{"compound": "Si4BC4P", "space_group": "R3m", "system": "temperature: 300", "method": "Boltzmann equation in r²SCAN", "avg. lattice thermal conductivity (LTC) at 300 K with the r2SCAN meta-GGA [W m-1 K-1]": 361.1, "minimum over directions of the lattice thermal conductivity κl at 300 K from r2SCAN Boltzmann transport [W m-1 K-1]": 302.25, "ratio of maximum to minimum directional lattice thermal conductivity at 300 K from the Boltzmann transport equation with the r2SCAN functional": 1.29, "⟨Γ/ω⟩ (phonon BTE, r2SCAN, 300 K) [%]": 0.14, "wave-like tunneling fraction of the lattice thermal conductivity at 300 K from the Boltzmann transport equation with r2SCAN [%]": 0.19}
{"compound": "BaHg₂As₂", "space_group": "I4₁/amd, no. 141", "system": "temperature: 300", "method": "Boltzmann equation in r²SCAN", "avg. lattice thermal conductivity (LTC) at 300 K with the r2SCAN meta-GGA [W m-1 K-1]": 1.94, "minimum over directions of the lattice thermal conductivity κl at 300 K from r2SCAN Boltzmann transport [W m-1 K-1]": 1.04, "ratio of maximum to minimum directional lattice thermal conductivity at 300 K from the Boltzmann transport equation with the r2SCAN functional": 2.28, "⟨Γ/ω⟩ (phonon BTE, r2SCAN, 300 K) [%]": 1.84, "wave-like tunneling fraction of the lattice thermal conductivity at 300 K from the Boltzmann transport equation with r2SCAN [%]": 5.79}
{"compound": "2H-silicon carbide", "system": "temperature: 300", "experiment": "SiC (4H, P63mc): thermal conductivity = 5 W/(cm K)", "method": "Boltzmann equation in r²SCAN", "avg. lattice thermal conductivity (LTC) at 300 K with the r2SCAN meta-GGA [W m-1 K-1]": 477.3, "minimum over directions of the lattice thermal conductivity κl at 300 K from r2SCAN Boltzmann transport [W m-1 K-1]": 428.86, "ratio of maximum to minimum directional lattice thermal conductivity at 300 K from the Boltzmann transport equation with the r2SCAN functional": 1.17, "⟨Γ/ω⟩ (phonon BTE, r2SCAN, 300 K) [%]": 0.13, "wave-like tunneling fraction of the lattice thermal conductivity at 300 K from the Boltzmann transport equation with r2SCAN [%]": 0.01}
{"compound": "delafossite AgScO₂", "space_group": "R3̄m, no. 166", "system": "temperature: 300", "method": "Boltzmann equation in r²SCAN", "avg. lattice thermal conductivity (LTC) at 300 K with the r2SCAN meta-GGA [W m-1 K-1]": 23.9, "minimum over directions of the lattice thermal conductivity κl at 300 K from r2SCAN Boltzmann transport [W m-1 K-1]": 21.43, "ratio of maximum to minimum directional lattice thermal conductivity at 300 K from the Boltzmann transport equation with the r2SCAN functional": 1.35, "⟨Γ/ω⟩ (phonon BTE, r2SCAN, 300 K) [%]": 3.62, "wave-like tunneling fraction of the lattice thermal conductivity at 300 K from the Boltzmann transport equation with r2SCAN [%]": 0.75}
{"compound": "Sc2TiO5", "space_group": "Cmcm", "system": "temperature: 300", "method": "Boltzmann equation in r²SCAN", "avg. lattice thermal conductivity (LTC) at 300 K with the r2SCAN meta-GGA [W m-1 K-1]": 9, "minimum over directions of the lattice thermal conductivity κl at 300 K from r2SCAN Boltzmann transport [W m-1 K-1]": 8.13, "ratio of maximum to minimum directional lattice thermal conductivity at 300 K from the Boltzmann transport equation with the r2SCAN functional": 1.17, "⟨Γ/ω⟩ (phonon BTE, r2SCAN, 300 K) [%]": 2.54, "wave-like tunneling fraction of the lattice thermal conductivity at 300 K from the Boltzmann transport equation with r2SCAN [%]": 7.60}
{"compound": "BePt₄S₅", "space_group": "I4̄m2, no. 119", "system": "temperature: 300", "method": "Boltzmann equation in r²SCAN", "avg. lattice thermal conductivity (LTC) at 300 K with the r2SCAN meta-GGA [W m-1 K-1]": 47.5, "minimum over directions of the lattice thermal conductivity κl at 300 K from r2SCAN Boltzmann transport [W m-1 K-1]": 24.19, "ratio of maximum to minimum directional lattice thermal conductivity at 300 K from the Boltzmann transport equation with the r2SCAN functional": 2.45, "⟨Γ/ω⟩ (phonon BTE, r2SCAN, 300 K) [%]": 0.30, "wave-like tunneling fraction of the lattice thermal conductivity at 300 K from the Boltzmann transport equation with r2SCAN [%]": 0.00}
{"compound": "Ni5Al6O14", "space_group": "P2/m", "system": "temperature: 300", "method": "Boltzmann equation in r²SCAN", "remark": "without scattering by spins", "avg. lattice thermal conductivity (LTC) at 300 K with the r2SCAN meta-GGA [W m-1 K-1]": 16.9}
{"compound": "KSrGeNbO₆", "space_group": "F4̄3m, no. 216", "system": "temperature: 300", "method": "Boltzmann equation in r²SCAN", "avg. lattice thermal conductivity (LTC) at 300 K with the r2SCAN meta-GGA [W m-1 K-1]": 8.9, "minimum over directions of the lattice thermal conductivity κl at 300 K from r2SCAN Boltzmann transport [W m-1 K-1]": 8.94, "ratio of maximum to minimum directional lattice thermal conductivity at 300 K from the Boltzmann transport equation with the r2SCAN functional": 1.00, "⟨Γ/ω⟩ (phonon BTE, r2SCAN, 300 K) [%]": 1.90, "wave-like tunneling fraction of the lattice thermal conductivity at 300 K from the Boltzmann transport equation with r2SCAN [%]": 7.00}
{"compound": "HgSi₃C₃", "space_group": "Pm3̄n, no. 223", "system": "temperature: 300", "method": "Boltzmann equation in r²SCAN", "avg. lattice thermal conductivity (LTC) at 300 K with the r2SCAN meta-GGA [W m-1 K-1]": 81.86, "minimum over directions of the lattice thermal conductivity κl at 300 K from r2SCAN Boltzmann transport [W m-1 K-1]": 81.86, "ratio of maximum to minimum directional lattice thermal conductivity at 300 K from the Boltzmann transport equation with the r2SCAN functional": 1.00, "mode-averaged phonon linewidth normalized by frequency at 300 K with the r2SCAN meta-GGA [%]": 0.3, "wave-like tunneling fraction of the lattice thermal conductivity at 300 K from the Boltzmann transport equation with r2SCAN [%]": 1.00}
{"compound": "PbLa₄Si₃O₁₃", "space_group": "P6₃, no. 173", "system": "temperature: 300", "method": "Boltzmann equation in r²SCAN", "avg. lattice thermal conductivity (LTC) at 300 K with the r2SCAN meta-GGA [W m-1 K-1]": 1.1, "minimum over directions of the lattice thermal conductivity κl at 300 K from r2SCAN Boltzmann transport [W m-1 K-1]": 1.01, "ratio of maximum to minimum directional lattice thermal conductivity at 300 K from the Boltzmann transport equation with the r2SCAN functional": 1.28, "mode-averaged phonon linewidth normalized by frequency at 300 K with the r2SCAN meta-GGA [%]": 5.1, "wave-like tunneling fraction of the lattice thermal conductivity at 300 K from the Boltzmann transport equation with r2SCAN [%]": 49.85}
{"compound": "ZnSn2O5", "space_group": "Pmn21", "system": "temperature: 300", "method": "Boltzmann equation in r²SCAN", "avg. lattice thermal conductivity (LTC) at 300 K with the r2SCAN meta-GGA [W m-1 K-1]": 17.6, "minimum over directions of the lattice thermal conductivity κl at 300 K from r2SCAN Boltzmann transport [W m-1 K-1]": 9.73, "ratio of maximum to minimum directional lattice thermal conductivity at 300 K from the Boltzmann transport equation with the r2SCAN functional": 2.92, "⟨Γ/ω⟩ (phonon BTE, r2SCAN, 300 K) [%]": 1.02, "wave-like tunneling fraction of the lattice thermal conductivity at 300 K from the Boltzmann transport equation with r2SCAN [%]": 1.77}
{"compound": "GeSiB₇As₇", "space_group": "Pmm2, no. 25", "system": "temperature: 300", "method": "Boltzmann equation in r²SCAN", "avg. lattice thermal conductivity (LTC) at 300 K with the r2SCAN meta-GGA [W m-1 K-1]": 205.4, "minimum over directions of the lattice thermal conductivity κl at 300 K from r2SCAN Boltzmann transport [W m-1 K-1]": 101.71, "ratio of maximum to minimum directional lattice thermal conductivity at 300 K from the Boltzmann transport equation with the r2SCAN functional": 2.54, "⟨Γ/ω⟩ (phonon BTE, r2SCAN, 300 K) [%]": 0.08, "wave-like tunneling fraction of the lattice thermal conductivity at 300 K from the Boltzmann transport equation with r2SCAN [%]": 0.09}
{"compound": "Ga₂AlN₃", "space_group": "P3m1, no. 156", "system": "temperature: 300", "method": "Boltzmann equation in r²SCAN", "avg. lattice thermal conductivity (LTC) at 300 K with the r2SCAN meta-GGA [W m-1 K-1]": 127.3, "⟨Γ/ω⟩ (phonon BTE, r2SCAN, 300 K) [%]": 0.18}
{"compound": "SmYbHf₂Si₈C₃N₁₁", "space_group": "P1, no. 1", "system": "temperature: 300", "method": "Boltzmann equation in r²SCAN", "avg. lattice thermal conductivity (LTC) at 300 K with the r2SCAN meta-GGA [W m-1 K-1]": 2.16, "minimum over directions of the lattice thermal conductivity κl at 300 K from r2SCAN Boltzmann transport [W m-1 K-1]": 1.86, "ratio of maximum to minimum directional lattice thermal conductivity at 300 K from the Boltzmann transport equation with the r2SCAN functional": 1.30, "mode-averaged phonon linewidth normalized by frequency at 300 K with the r2SCAN meta-GGA [%]": 2.6, "wave-like tunneling fraction of the lattice thermal conductivity at 300 K from the Boltzmann transport equation with r2SCAN [%]": 20.64}
{"compound": "delafossite LaCuO₂", "system": "temperature: 300", "method": "Boltzmann equation in r²SCAN", "avg. lattice thermal conductivity (LTC) at 300 K with the r2SCAN meta-GGA [W m-1 K-1]": 15.2, "minimum over directions of the lattice thermal conductivity κl at 300 K from r2SCAN Boltzmann transport [W m-1 K-1]": 12.62, "ratio of maximum to minimum directional lattice thermal conductivity at 300 K from the Boltzmann transport equation with the r2SCAN functional": 1.60, "⟨Γ/ω⟩ (phonon BTE, r2SCAN, 300 K) [%]": 2.58, "wave-like tunneling fraction of the lattice thermal conductivity at 300 K from the Boltzmann transport equation with r2SCAN [%]": 1.00}
{"compound": "AlS", "space_group": "Imm2", "system": "temperature: 300", "method": "Boltzmann equation in r²SCAN", "avg. lattice thermal conductivity (LTC) at 300 K with the r2SCAN meta-GGA [W m-1 K-1]": 17.5, "minimum over directions of the lattice thermal conductivity κl at 300 K from r2SCAN Boltzmann transport [W m-1 K-1]": 13.00, "ratio of maximum to minimum directional lattice thermal conductivity at 300 K from the Boltzmann transport equation with the r2SCAN functional": 1.84, "⟨Γ/ω⟩ (phonon BTE, r2SCAN, 300 K) [%]": 0.96, "wave-like tunneling fraction of the lattice thermal conductivity at 300 K from the Boltzmann transport equation with r2SCAN [%]": 0.42}
{"compound": "Be₂GeSiP₄", "space_group": "Pc, no. 7", "system": "temperature: 300", "method": "Boltzmann equation in r²SCAN", "avg. lattice thermal conductivity (LTC) at 300 K with the r2SCAN meta-GGA [W m-1 K-1]": 62.9, "minimum over directions of the lattice thermal conductivity κl at 300 K from r2SCAN Boltzmann transport [W m-1 K-1]": 59.36, "ratio of maximum to minimum directional lattice thermal conductivity at 300 K from the Boltzmann transport equation with the r2SCAN functional": 1.11, "⟨Γ/ω⟩ (phonon BTE, r2SCAN, 300 K) [%]": 0.24}
{"compound": "CuIn₄Se₆", "space_group": "P1, no. 1", "system": "temperature: 300", "method": "Boltzmann equation in r²SCAN", "avg. lattice thermal conductivity (LTC) at 300 K with the r2SCAN meta-GGA [W m-1 K-1]": 0.78, "minimum over directions of the lattice thermal conductivity κl at 300 K from r2SCAN Boltzmann transport [W m-1 K-1]": 0.64, "ratio of maximum to minimum directional lattice thermal conductivity at 300 K from the Boltzmann transport equation with the r2SCAN functional": 1.35, "⟨Γ/ω⟩ (phonon BTE, r2SCAN, 300 K) [%]": 2.99, "wave-like tunneling fraction of the lattice thermal conductivity at 300 K from the Boltzmann transport equation with r2SCAN [%]": 17.52}
{"compound": "Pt2HfO6", "space_group": "P-31m", "system": "temperature: 300", "method": "Boltzmann equation in r²SCAN", "avg. lattice thermal conductivity (LTC) at 300 K with the r2SCAN meta-GGA [W m-1 K-1]": 31.2, "minimum over directions of the lattice thermal conductivity κl at 300 K from r2SCAN Boltzmann transport [W m-1 K-1]": 23.16, "ratio of maximum to minimum directional lattice thermal conductivity at 300 K from the Boltzmann transport equation with the r2SCAN functional": 1.52, "⟨Γ/ω⟩ (phonon BTE, r2SCAN, 300 K) [%]": 0.60, "wave-like tunneling fraction of the lattice thermal conductivity at 300 K from the Boltzmann transport equation with r2SCAN [%]": 1.00}
{"compound": "Co2Sn3Se3", "space_group": "R-3", "system": "temperature: 300", "method": "Boltzmann equation in r²SCAN", "avg. lattice thermal conductivity (LTC) at 300 K with the r2SCAN meta-GGA [W m-1 K-1]": 5.56, "minimum over directions of the lattice thermal conductivity κl at 300 K from r2SCAN Boltzmann transport [W m-1 K-1]": 5.29, "ratio of maximum to minimum directional lattice thermal conductivity at 300 K from the Boltzmann transport equation with the r2SCAN functional": 1.15, "mode-averaged phonon linewidth normalized by frequency at 300 K with the r2SCAN meta-GGA [%]": 0.6, "wave-like tunneling fraction of the lattice thermal conductivity at 300 K from the Boltzmann transport equation with r2SCAN [%]": 3.95}
{"compound": "TlCu₂SbS₄", "space_group": "Ama2, no. 40", "system": "temperature: 300", "method": "Boltzmann equation in r²SCAN", "avg. lattice thermal conductivity (LTC) at 300 K with the r2SCAN meta-GGA [W m-1 K-1]": 0.58, "minimum over directions of the lattice thermal conductivity κl at 300 K from r2SCAN Boltzmann transport [W m-1 K-1]": 0.54, "ratio of maximum to minimum directional lattice thermal conductivity at 300 K from the Boltzmann transport equation with the r2SCAN functional": 1.15, "⟨Γ/ω⟩ (phonon BTE, r2SCAN, 300 K) [%]": 6.45, "wave-like tunneling fraction of the lattice thermal conductivity at 300 K from the Boltzmann transport equation with r2SCAN [%]": 23.25}
{"compound": "GeSiO₄", "space_group": "C222₁, no. 20", "system": "temperature: 300", "method": "Boltzmann equation in r²SCAN", "avg. lattice thermal conductivity (LTC) at 300 K with the r2SCAN meta-GGA [W m-1 K-1]": 5.08, "minimum over directions of the lattice thermal conductivity κl at 300 K from r2SCAN Boltzmann transport [W m-1 K-1]": 3.88, "ratio of maximum to minimum directional lattice thermal conductivity at 300 K from the Boltzmann transport equation with the r2SCAN functional": 1.80, "⟨Γ/ω⟩ (phonon BTE, r2SCAN, 300 K) [%]": 2.70, "wave-like tunneling fraction of the lattice thermal conductivity at 300 K from the Boltzmann transport equation with r2SCAN [%]": 9.00}
{"compound": "LaFe₃IrSb₁₂", "space_group": "R3̄, no. 148", "system": "temperature: 300", "method": "Boltzmann equation in r²SCAN", "avg. lattice thermal conductivity (LTC) at 300 K with the r2SCAN meta-GGA [W m-1 K-1]": 3.18, "minimum over directions of the lattice thermal conductivity κl at 300 K from r2SCAN Boltzmann transport [W m-1 K-1]": 3.09, "ratio of maximum to minimum directional lattice thermal conductivity at 300 K from the Boltzmann transport equation with the r2SCAN functional": 1.09, "⟨Γ/ω⟩ (phonon BTE, r2SCAN, 300 K) [%]": 0.87, "wave-like tunneling fraction of the lattice thermal conductivity at 300 K from the Boltzmann transport equation with r2SCAN [%]": 5.20}
{"compound": "Mg2FeH6", "space_group": "Fm-3m", "system": "temperature: 300", "method": "Boltzmann equation in r²SCAN", "avg. lattice thermal conductivity (LTC) at 300 K with the r2SCAN meta-GGA [W m-1 K-1]": 7.46, "minimum over directions of the lattice thermal conductivity κl at 300 K from r2SCAN Boltzmann transport [W m-1 K-1]": 7.46, "ratio of maximum to minimum directional lattice thermal conductivity at 300 K from the Boltzmann transport equation with the r2SCAN functional": 1.00, "mode-averaged phonon linewidth normalized by frequency at 300 K with the r2SCAN meta-GGA [%]": 6.7, "wave-like tunneling fraction of the lattice thermal conductivity at 300 K from the Boltzmann transport equation with r2SCAN [%]": 7.00}